Formula	Symmetry	Case	Theory	Remark	Result
InGaZnO4 in the amorphous phase	-	O atom (neighbours Ga at 1.86 Å (which has 4 O), Zn at 1.98 Å (4 O), Zn at 2.01 Å (3 O); 3.25 Å from the defect) at an O vacancy (charge +1; the missing O was bonded to 2 Ga and 2 Zn; nearest metals Ga at 1.6 Å, Zn at 1.9 Å, Zn at 2.4 Å, Ga at 2.4 Å and Zn at 3.5 Å)	HSE06 on r2SCAN geometries	not checked against measurements; a learned potential made the glass; this form is never the stable one in HSE06	one-third of the trace of the ¹⁷O hyperfine tensor -42.7 MHz; ¹⁷O hyperfine tensor eigenvalue closest to zero -33.6 MHz; principal ¹⁷O hyperfine coupling constant of intermediate magnitude -33.7 MHz; principal ¹⁷O hyperfine coupling constant of largest magnitude -60.7 MHz
otherwise hydrogen-terminated 4H-SiC(000-1) surface with steps one bilayer high	-	reaction SiH2Cl* + H* → SiH2* + HCl(g) (elimination from an adsorbed fragment; the group's Cl leaves with the other site's H, and its Si atom bonds to that site) at two neighbouring atoms of a step's edge (Si-SiH2Cl and Si-H), 2.62 nm² slab cell	transition-state theory on ωB97M-V//r2SCAN+rVV10 with a CCSD(T) cluster correction	not checked against measurements	log k (base 10, s⁻¹), 1100 °C 2.9; log k (base 10, s⁻¹), 1350 °C 4.6; log k (base 10, s⁻¹), 1600 °C 5.8
Cu	Fm-3m	suspended (111)-oriented film, 1.86 nm in thickness,, 9 atomic planes, ordered array of 9 N adatoms per nm² on the upper surface	PBEsol on rescaled r2SCAN geometries	this method missed its lab check on elements' work functions	WF (avg. of top and bottom faces) 5.74 eV
Cl/Si(111) with one Cl atop every surface Si atom	-	recoil ejection of SiCl from the surface, kick 50° from the outward normal at a random open azimuth to the group SiCl as a whole, which has 3 Si-Si bonds to the surface and whose Si lies 2.06 Å below the highest atom, 1.15 nm² cell at 0 K	r2SCAN+rVV10 on r2SCAN geometries	the same calculation in r2SCAN missed its lab check on differences between elements' cohesive energies	energy cost of removing a neutral SiCl group with both fragment and surface held rigid 6.44 eV
one In atom on free-standing monolayer 1H-WSe2 with a vacancy of one W and three of its Se neighbours (cut from the upper face)	-	at its deepest site	r2SCAN+rVV10	-	signed height from the midplane of the layer, positive above 0.61 Å; Bader effective charge of In, positive for electron loss 0.56 e; site-projected moment of In (Hirshfeld scheme) 0.02 μB; total magnetic moment 1 μB; shortest In–Se distance d_min 2.60 Å; shortest In–W distance d_min 2.79 Å
TaC	Fm-3m	randomly placed Ru atoms on Ta sites, 12.0 per 100 lattice sites, or 24% of the Ta sites, atoms at rest, averaged over directions	PBEsol + Kubo-Greenwood	not checked against measurements	ρ0 202 micro-ohm cm; residual resistivity per unit defect concentration 17 μΩ cm per % of sites
gas-phase reaction (CH3)3CNH2 → CH3C(CH2)CH3 + NH3	-	-	ωB97M(2)//PBE0-D3(BJ)	not checked against measurements	298 K enthalpy of reaction 63.2 kJ mol⁻¹
monoclinic HfO2	P2_1/c	substitutional Y on the Hf site (YHf), charge 0, spin 1/2, about C1 symmetry, nucleus: O with 3 Hf at 2.04 to 2.16 Å, 2.74 Å from the atom with the most spin	r2SCAN on HSE06 geometries	a lower, rearranged state exists	¹⁷O NQCC -1.52 MHz; atomic spin population (Voronoi partitioning) 0.085 electrons
amorphous Ta2O5 with 4.7 OH/nm²	-	reaction Hf(OtBu)4 → Hf(OtBu)3* + OtBu* (Hf(OtBu)4 = tetrakis(tert-butoxo)hafnium), lateral cell area: 1.27 nm²	r2SCAN+rVV10	one patch of a glass that a learned potential made; the slab has a lower form	length of the new Hf-O bond in the product 2.32 Å; length of the new O-Ta bond in the product 1.88 Å
C	Fd-3m	substitutional Pb (PbC)	HSE	not converged with the cell's size	PL band width W(300 K) for electron capture by the +1 state 0.38 eV
formation of the Ga(SiH3)⁺/SiH3⁻ ion pair in electron collisions with free Ga(SiH3)2 molecules	-	-	ωB97M-V//ωB97X-D3(BJ)	not checked against measurements	0 K thermochemical limit for the reaction 7.38 eV
perovskite SrSnO3	-	(001) film at +3% biaxial strain, space group Pnma, pseudocubic axes a ≤ b	PBEsol on r2SCAN+rVV10 geometries	not checked against measurements	average strontium Born charge along a 2.56 e; average Born effective charge of Sr along the b axis 2.56 e; avg. Sr Born effective charge (BEC, cc component) 2.46 e; average tin Born charge along a 4.37 e; average Born effective charge of Sn along the b axis 4.37 e; avg. Sn Born effective charge (BEC, cc component) 4.21 e
aqueous conversion of [Ti(H2O)7]⁴⁺ (capped trigonal prismatic, singlet) to [Ti(H2O)8]⁴⁺ (square antiprismatic, singlet)	-	balanced with H2O(l)	ωB97M-V/SMD//B3LYP-D4 with 12 explicit outer waters and a learned potential's vibrations	not checked against measurements; unsure by about 10 kJ/mol	ΔG°(25 °C) 31.0 kJ mol⁻¹
hydroxylated (101) surface of α-cristobalite SiO2, 4.9 OH nm⁻², all single silanols	-	reaction O-SiMe2(NMe2)* + N2H4 → O-SiMe2(NHNH2)* + HNMe2 (co-reactant's ligand exchange; following O-H* + SiMe2(NMe2)2 → O-SiMe2(NMe2)* + HNMe2; the grafted Si is bonded to one O of the surface), 1.63 nm² slab cell	transition-state theory on ωB97M-V//r2SCAN+rVV10	r2SCAN+rVV10 missed its lab check on barriers; a higher saddle may lie on the way	log10[k(100 °C)/s⁻¹], starting from the adsorbed state -4.3; log10[k(200 °C)/s⁻¹], starting from the adsorbed state -0.8; log10[k(300 °C)/s⁻¹], starting from the adsorbed state 1.5; log10[k(400 °C)/s⁻¹], starting from the adsorbed state 3.1
reaction Ru(PhEt)* + O* → Ru(cyclo[C(CHCH3)CHCHCHCHCH])* + OH* on Ru(0001)	-	PhEt: ethylbenzene	harmonic transition-state theory on optB88-vdW//rev-vdW-DF2	the same calculation in rev-vdW-DF2 missed its lab check on barriers; the barrier may be too low, as DFT didn't follow the whole path	log10 of the forward rate constant in site⁻¹ s⁻¹ at 200 °C and unit coverages -1.1; log10 of the forward rate constant in site⁻¹ s⁻¹ at 300 °C and unit coverages 1.4; log10 of the forward rate constant in site⁻¹ s⁻¹ at 400 °C and unit coverages 3.1; base-10 logarithm of the per-site reverse rate constant in s⁻¹ at 300 °C and unit coverages 4.5
aqueous [Sb(HO2)3(OH)3]⁻ ion	-	octahedral, singlet, ligand bound by 3 O, protonated at O ×3; ligand, in any protonation state: peroxide	B3LYP-D4/C-PCM with 12 explicit outer waters	-	mean length of the bonds between Sb and ligand O 2.076 Å; mean bond length ⟨Sb–OH⟩ 1.999 Å; number of hydrogen bonds donated to outer-sphere water molecules 5; count of accepted hydrogen bonds from outer-sphere water 9